With r2SCAN molecular dynamics, we obtain for one impact of a neutral 25 eV Ar atom on Si$_{0.5}$Ge$_{0.5}$(100)-2×1 passivated with one hydrogen atom per dimer atom (incident along the normal, aimed at a point 0.1 Å from the highest Si atom, on a line that passes 0.50 Å from H 1.4 Å above the top and 0.10 Å from Si at the top, slab at 0 K) (remark: one trajectory, not a mean) an Ar projectile depth at deepest penetration (from the topmost host atom, positive downward) of -0.69 Å, a projectile–Ge distance of closest approach of 2.65 Å, a projectile–H distance of closest approach of 1.70 Å, a projectile–Si distance of closest approach of 1.59 Å, a maximum recoil energy of any Si target atom of 14.56 eV and a maximum recoil energy of any Ge target atom of 4.66 eV. Calculations on one impact of a neutral 50 eV Ar atom on bare Cu(111) (incident at 30° from the normal, on a line that passes 0.53 Å from Cu at the top and 1.92 Å from Cu at the top, slab at 0 K) with r2SCAN molecular dynamics (remark: one trajectory, not a mean) yield an Ar projectile depth at deepest penetration (from the topmost host atom, positive downward) of -0.71 Å, a projectile–Cu distance of closest approach of 1.27 Å and a maximum recoil energy of any Cu target atom of 31.68 eV. Calculations on one impact of a neutral 50 eV Ar atom on F-Si(100)(2×1) with one Si-F bond on each dimer atom (incident along the normal, on a line that passes 1.28 Å from F 1.5 Å above the top and 1.26 Å from Si at the top, slab at 0 K) with r2SCAN molecular dynamics (remark: one trajectory, not a mean) yield an Ar projectile depth at deepest penetration (from the topmost host atom, positive downward) of 1.83 Å, a projectile–F distance of closest approach of 1.63 Å, a projectile–Si distance of closest approach of 1.55 Å, a maximum recoil energy of any Si target atom of 12.17 eV and a maximum recoil energy of any F target atom of 8.57 eV. With r2SCAN molecular dynamics, we obtain for one impact of a neutral 25 eV Ar atom on fluorinated m-HfO$_{2}$($\bar{1}$11) (18.3 F/nm²) (incident at 30° from the normal, on a line that passes 1.02 Å from F 1.2 Å above the top and 1.97 Å from F 1.0 Å above the top, slab at 0 K) (remark: one trajectory, not a mean) an Ar projectile depth at deepest penetration (from the topmost host atom, positive downward) of -1.68 Å, a projectile–F distance of closest approach of 1.69 Å, a projectile–Hf distance of closest approach of 2.08 Å and a projectile–O distance of closest approach of 2.81 Å. Calculations on one impact of a neutral 25 eV Ar atom on β-Si3N4(0001) with 6.0 F and 6.0 NH per nm² (incident along the normal, on a line that passes 0.15 Å from H 0.7 Å above the top and 0.52 Å from N 0.2 Å below the top, slab at 0 K) with r2SCAN molecular dynamics (remark: the slab is thin for this impact; one trajectory, not a mean) yield an Ar projectile depth at deepest penetration (from the topmost host atom, positive downward) of -0.22 Å. With r2SCAN molecular dynamics, we obtain for one impact of a neutral 35 eV Ar atom on monolayer of WSe2 (incident along the normal, on a line that passes 0.51 Å from Se at the top and 1.48 Å from W 1.7 Å below the top, slab at 0 K) (remark: one trajectory, not a mean) an Ar projectile depth at deepest penetration (from the topmost host atom, positive downward) of -1.09 Å, a projectile–Se distance of closest approach of 1.50 Å, a projectile–W distance of closest approach of 3.00 Å, a maximum recoil energy of any Se target atom of 17.53 eV and a maximum recoil energy of any W target atom of 8.32 eV. With r2SCAN molecular dynamics, we obtain for one impact of a neutral 25 eV Ar atom on amorphous Al$_{2}$O$_{3}$ (bare surface) (incident along the normal, aimed at a point 0.1 Å from the highest Al atom, on a line that passes 0.10 Å from Al 0.5 Å below the top and 1.69 Å from O at the top, slab at 0 K) (remark: one trajectory, not a mean; a learned potential made the glass) an Ar projectile depth at deepest penetration (from the topmost host atom, positive downward) of -0.66 Å, a projectile–Al distance of closest approach of 1.48 Å, a projectile–O distance of closest approach of 2.06 Å, a maximum recoil energy of any Al target atom of 15.64 eV and a maximum recoil energy of any O target atom of 5.04 eV. Calculations on one impact of a neutral 50 eV Ar atom on clean (100) surface of TiN (incident at 75° from the normal, on a line that passes 1.24 Å from N at the top and 1.97 Å from Ti 0.2 Å below the top, slab at 0 K) with r2SCAN molecular dynamics (remark: one trajectory, not a mean) yield an Ar projectile depth at deepest penetration (from the topmost host atom, positive downward) of -1.74 Å, a projectile–N distance of closest approach of 1.91 Å, a projectile–Ti distance of closest approach of 2.35 Å, a maximum recoil energy of any Ti target atom of 0.80 eV and a maximum recoil energy of any N target atom of 2.16 eV. With r2SCAN molecular dynamics, we obtain for one impact of a neutral 25 eV Ar atom on Cl-covered α-cristobalite SiO$_{2}$(101) (4.9 Cl atoms/nm²) (incident along the normal, on a line that passes 1.52 Å from Cl 1.5 Å above the top and 1.48 Å from Si 0.5 Å below the top, slab at 0 K) (remark: one trajectory, not a mean) an Ar projectile depth at deepest penetration (from the topmost host atom, positive downward) of 2.97 Å, a projectile–Cl distance of closest approach of 1.95 Å, a projectile–O distance of closest approach of 2.07 Å, a projectile–Si distance of closest approach of 2.22 Å, a maximum recoil energy of any Si target atom of 1.45 eV and a maximum recoil energy of any O target atom of 2.20 eV. Calculations on one impact of a neutral 35 eV Ar atom on GaN(0001) with an Cl to top-Ga ratio of 3:4 (incident along the normal, on a line that passes 1.42 Å from Cl 1.8 Å above the top and 0.16 Å from Ga 0.1 Å below the top, slab at 0 K) with PBEsol molecular dynamics (remark: not checked against measurements; one trajectory, not a mean) yield an Ar projectile depth at deepest penetration (from the topmost host atom, positive downward) of -0.92 Å and a maximum recoil energy of any slab atom of 7.73 eV. Calculations on one impact of a neutral 25 eV Ar atom on monolayer WS$_{2}$ (incident along the normal, aimed at a point 0.1 Å from the highest W atom, on a line that passes 1.77 Å from S at the top and 1.80 Å from S at the top, slab at 0 K) with r2SCAN molecular dynamics (remark: one trajectory, not a mean) yield an Ar projectile depth at deepest penetration (from the topmost host atom, positive downward) of -0.22 Å, a projectile–S distance of closest approach of 2.04 Å, a projectile–W distance of closest approach of 1.85 Å, a maximum recoil energy of any S target atom of 4.03 eV and a maximum recoil energy of any W target atom of 2.24 eV.